First-principles data

potassium rubidium silver oxide (KRbAg₂O₄) in Amm2, 7.5 GPa by r2SCAN → calculated band gap 1.05 eV
magnesium zinc oxide (MgZn₂O₃) in Pmm2 by r2SCAN → formation energy -2.03 eV/atom
SnZn₂GePAs₃ in P1 by r2SCAN+D3(BJ) → hole mass (harmonic mean over directions) 0.131 m_e, energy of mixing from Zn2Ge2PAs3 and Zn2Sn2PAs3 in the C2 structure 6.439 meV/atom
Si7C in Amm2 by PBEsol → volume 17.3 Å³/atom